Crystal	Symmetry	System	Method	Remark	Electron effective mass m* [mₑ]	measured
B1 CaS	-	-	DFT-PBEsol	-	0.40	-
cubic BAs	-	-3% biaxial strain in the (001) plane	revPBE	-	0.29	-
Ga2AlN3	I-4m2	on the lattice of In2AlN3	PBEsol+D3	-	0.11	-
PbFCl-type PbFI	-	-	GLLB-SC	-	0.39	-
zinc-blende BP	F-43m	at 20 GPa	DFT (r2SCAN)	-	0.30	BP (zincblende, F-43m) at ambient pressure: electron mass = 0.67 m_e (300 K)
cubic Ca$_3$SbCl$_3$	#221	-	DFT-PBEsol	-	0.42	-
tetragonal Ca$_2$ZnN$_2$	#139	+1.6% biaxial strain in the (001) plane	DFT-PBEsol	-	1.29	-
rhombohedral InAlN$_2$	#160	-	DFT-PBEsol	-	0.13	-
cubic BaF$_2$	#225	on the lattice of PbF2	optB88-vdW	-	0.47	-
rutile GeO2	P42/mnm	at 4 GPa	DFT-PBE	-	0.22	-
rock-salt CaSe	Fm-3m	at 6 GPa	DFT (r2SCAN)	-	0.36	-
trigonal GeSi$_3$	#156	-1.6% biaxial strain in the (0001) plane	DFT-PBEsol	doubtful: the gap is so narrow that the bands may be inverted	0.24	-
trigonal YAlN$_2$	#156	-	rSCAN	-	0.27	-
parascandolaite (KMgF$_3$)	-	at 3 GPa	DFT (r2SCAN)	-	0.51	-
trigonal GaAl$_2$P$_2$As	#156	-	DFT (LDA)	-	0.33	-
fluorite CaF$_2$	-	at 2 GPa	PBE+D3(BJ)	-	0.56	-
orthorhombic GeSiO$_4$	#65	-	DFT (r2SCAN)	-	0.36	-
cubic perovskite CsCdCl$_3$	-	-	mBJ	-	0.36	-
KH	Fm-3m	-	DFT-PBEsol	-	0.50	-
beta-cristobalite SiO2	I-42d	-	DFT-PBEsol	-	0.55	SiO2 (amorphous): electron mass = 0.5 m_e (film, tunnelling effective mass, thermally grown thin oxide, Fowler-Nordheim tunnelling)
LiBGeO4	I-4	+1.6% biaxial strain in the (001) plane	r2SCAN+rVV10	-	0.58	-
2H-SnS2	P-3m1	-	PBEsol+D3(BJ)	-	0.36	-
marcasite-type OsP$_2$	#58	-	DFT-PBE	-	0.84	-
3R-CuScO$_2$	-	-	WC	-	0.66	-